Calculated properties

HfTiSi (P4/nmm), (101) surface, 9.9 Å film by HSEsol+SOC -> density of states within about 0.2 eV of the Fermi energy 0.700 states/eV per atom
(11-20) AuNbSe2 surface (P63/mmc), 8.5-Å-thick slab by vdW-DF3-opt2 -> WF 4.66 eV